First-principles data

monoclinic Sn₅GeSe₆(0 1 0) slab (C2/m), 18.7 Å slab by HSE06 => theoretical energy gap 0.16 eV
monoclinic diindium pentatelluride (In₂Te₅) (C2/m), two-dimensional (2D) nanosheet, number of layers: 1 by HISS => theoretical energy gap 1.95 eV
ZrPdSb₂, (100)-oriented film, ca. 8 Å thick, in the ordered crystal's own setting, outermost Sb sites occupied by Bi by GGA-PBEsol => theoretical energy gap 0.00 eV
Zr3Ti3GaBiSb (P-6) by TM => theoretical energy gap 0.00 eV